## β-CdC₂O₄, B atom occupying a C lattice site (BC), 1 in 8
MS0 results
remark: doubtful: it includes the strain energy of another functional's geometry
substitutional energy: -0.55 eV

## Ta2NbMo8 (C2/m)
HSE06 results
calculated band gap: 0.00 eV

## tetragonal AuRhSr₂N (P4/mmm), As atom occupying a N lattice site (AsN), 1 in 6
r²SCAN results
unit-cell parameter a: 5.463 Å
unit cell dimension c: 3.903 Å
mean distance between the dopant and its 2 nearest neighbours: 2.290 Å
change in average atomic volume: 6.423 %

## orthorhombic Al₃Ni₄Co (Cmmm)
SOGGA11 results
remark: doubtful: it includes the strain energy of another functional's geometry
enthalpy of mixing ΔH_mix from the Cmmm end members Co₅Al₃ and Ni₅Al₃: 19.31 meV atom⁻¹

## tetragonal ZnCo₂Y₂ (P4/mbm), neutral Co vacancy (VCo), 30-atom cell
PBEsol results
largest displacement of a host atom: 0.139 Å

## Cd5Zn2Se7 (R3m)
TM results
calculated largest eigenvalue gap in the neighborhood of the Fermi level: 0.791 eV
calculated occupied-unoccupied gap: 0.791 eV

## hexagonal Sn₂Ga₃CoSc₃ (P6̄2m), (101̄0) face, 18.0 Å film
MACE-MPA-0 (machine-learned potential) results
specific surface energy: 0.87 J m⁻²

## orthorhombic PdRb₂O₂ (Immm), N atom occupying an O lattice site (NO), 1 in 14
r²SCAN results
total spin moment m_s of the cell: 1 μ_B
largest on-site spin moment: 0.533 μ_B

## monoclinic Pt₂SnV₂Se₁₀ (Cm), two-dimensional crystal, 2 layers
r2SCAN+D3(BJ) results
magnetic moment: 0.14 Bohr magnetons per atom

## tetragonal VNa₂KO₄ (I4̄2m)
PET-OMat-S+D3(BJ) (machine-learned potential) results
lowest zone-center optical phonon frequency (negative if imaginary): 125.6 cm⁻¹

## tetragonal In₂ScYN₄ (P4mm)
PET-MAD-S 1.6+D3(BJ) (machine-learned potential) results
volume: 12.7 Å³/atom

## triclinic Cd₂Ag₃LiGe₂Se₆Te₂ (P1)
PET-OMat-S (machine-learned potential) results
formation enthalpy: -0.38 eV/atom

## Pb2Zr3O8 (C2/m)
HSE06 results
formation enthalpy: -2.74 eV/atom

## hexagonal GaVO₃ (P6₃/mmc)
SevenNet-0 (machine-learned potential) results
remark: without LO-TO splitting
highest optical phonon frequency at Γ: 552 cm⁻¹

## monoclinic RuTa₂Si₂ (C2/m), (001) face, 7.9 Å film
r2SCAN-L results
density of states N(E) averaged over approximately E_F ± 0.2 eV: 0.872 states/eV per atom

## monoclinic Tl₂CsH₃F₆ (C2/m)
WC results
conduction-band effective mass: 1.01 m_0

## rhombohedral WMn₃O₆ (R3), Fe atom occupying a Mn lattice site (FeMn) (site 2 of 3), 1 in 12
TASK results
total spin moment m_s of the cell: 19 μ_B
largest on-site spin moment: 4.561 μ_B

## rhombohedral ordered InP₀.₇₅As₀.₂₅ (R3m), (112̄0) face, 6.3 Å film
PBEsol results
electron affinity: 4.64 eV

## orthorhombic Rh₈ZrSb₂ (Immm), neutral Zr self-interstitial (Zrᵢ), 33-atom cell
r2SCAN+SOC results
remark: doubtful: the average over energy may be far from the value at the Fermi level itself, and can even change the other way
density of states N(E) averaged over approximately E_F ± 0.4 eV: 0.717 states/eV per atom

## Ag2PO4 (Fddd), (001) surface, 11.8 Å film
HSE06 results
E_vac − E_F: 8.05 eV

## BaSnNb2O8 (C2/m), (110) surface, 10.0 Å film
HSE06 results
electron affinity: 2.19 eV

## Ru4FeIr4 (I4/mmm), (100) surface, 8.0 Å film
HSE06 results
remark: doubtful: it includes the strain energy of another functional's geometry
specific surface energy: 3.07 J m⁻²

## Ru2Rh3Co5 (P3m1)
PET-OMat-S (machine-learned potential) results
formation enthalpy: 0.07 eV/atom

## monoclinic SnGe₃SeTe₃ (Cm)
HSE06 results
calculated largest eigenvalue gap in the neighborhood of the Fermi level: 0.506 eV
calculated occupied-unoccupied gap: 0.506 eV

## monoclinic WZnO₄, Ni atom occupying a Zn lattice site (NiZn), 1 in 4
HSEsol results
calculated largest eigenvalue gap in the neighborhood of the Fermi level: 4.306 eV
calculated occupied-unoccupied gap: 4.306 eV
total spin moment m_s of the cell: 2 μ_B
largest on-site spin moment: 1.754 μ_B

## tetragonal SnPt₆Zr (P4/mmm), Hf atom occupying a Zr lattice site (HfZr), 1 in 4
HSE06 results
substitutional energy: -0.15 eV

## tetragonal SnLaZn (I4/mmm)
LDA results
remark: doubtful
density of states N(E) averaged over approximately E_F ± 0.4 eV: 0.584 states/eV per atom

## monoclinic Cd₃SeTe₂ (Cc), (010) face, 6.7 Å film
HISS results
IP: 6.02 eV

## Sc5Hf3N8 (R-3m), As substituting for N (next to 3 Hf and 3 Sc), 1 in 16
r²SCAN results
unit-cell parameter a: 6.466 Å
unit cell dimension c: 15.84 Å
mean distance between the dopant and its 6 nearest neighbours: 2.439 Å
change in average atomic volume: 4.522 %

## tetragonal SnCu₈ (I4/mmm)
HSE06 results
density of states N(E) averaged over approximately E_F ± 0.4 eV: 0.227 states/eV per atom

## monoclinic ordered CdSe₀.₃₇₅Te₀.₆₂₅ (Cm), Mn atom occupying a Cd lattice site (MnCd) (site 5 of 5), 1 in 16
r2SCAN+rVV10 results
calculated largest eigenvalue gap in the neighborhood of the Fermi level: 0.891 eV
calculated occupied-unoccupied gap: 0.891 eV

## rhombohedral Y₈Sb₃PTe₄ (R3̄m), neutral Te vacancy (VTe) (site 1 of 2), 32-atom cell, from the pure elements
LDA results
remark: doubtful: it includes the strain energy of another functional's geometry
defect formation enthalpy ΔH_f: 4.10 eV